intermetallic ZnInSn in F-43m, (110) surface, 18.6 Å film by r²SCAN → N(E) within ~0.2 eV of E_F 0.441 states/eV per atom
Zr3Ga3Al, (100) film, about 10 Å thick (on the ordered crystal's own axes), with In for the outermost Al by PBEsol → mean nearest-neighbour (NN) spacing 2.655 Å, height difference Δz between the highest and lowest atoms 9.998 Å, first-neighbor distance from a substitutional site to the film's host atoms 2.793 Å
niobium selenide (Nb2Se), thin (100)-oriented layer, about 14 Å thick by optB88-vdW → work function Φ 3.80 eV
intermetallic PtNi2CuAl4 in P4mm, Cd substituting for Al (Cd_Al) (next to 6 Al and 8 Ni), 1 in 16 by PBEsol → ΔE_sub 1.43 eV
Cu2 Mg1 Se4 Si1 in I-42m by GAM → m_e* 0.15 m₀
Sc1 Si1 Te3 in P-31m, 2D form, 1 layer by N12 → conduction band minimum below the vacuum level 4.47 eV
Rh2AgAuP4O16 in C2/m by HSE06 → largest local magnetic moment (spin contribution) 0.590 μ_B
intermetallic CuGaAl in P4/nmm, (100) surface, 10.2 Å film by GAM (remark: doubtful) → N(E) within ~0.2 eV of E_F 0.290 states/eV per atom
C1 N5 Nb4 Ta2 in P-6m2, O substituting for N (O_N) (site 1 of 3), 1 in 20 by PBEsol → ΔE_sub -1.46 eV
6H-BaFeO3 by vdW-DF-C09 (remark: doubtful: it includes the strain energy of another functional's geometry) → heat of formation -2.38 eV per atom
calcium ruthenium rhodium silicide (Ca2RuRh3Si4) in P-4m2, Co substituting for Rh (Co_Rh) (site 2 of 3), 1 in 12 by PBEsol → N(E) within ~0.4 eV of E_F 0.406 states/eV per atom
intermetallic Fe8CoPt5Ni2 in C2/m, middle pair by PET-OMat-S (machine-learned potential) → energy change ΔE on forming the pair from isolated defects -0.037 eV
intermetallic Hf2Zr2Al3 in Cmmm, neutral interstitial C atom (C_i), 28-atom cell, from the pure elements by HSE06 (remark: doubtful: it includes the strain energy of another functional's geometry) → E_f 1.41 eV
intermetallic CrIrAl2 in Fm-3m, (110) surface, 4.2 Å film by LDA → work function Φ 4.66 eV
barium gold silicide (BaAu3Si) in I4mm, neutral Au vacancy (V_Au) (9-fold site), 25-atom cell, from the pure elements by PBEsol → E_f 0.91 eV
Cu4 S7 Se1 Sn2 Zn2 in Cm, middle pair by HSE06 → computed widest band gap in the vicinity of the Fermi level 1.228 eV, computed highest occupied to lowest unoccupied eigenvalue gap 1.228 eV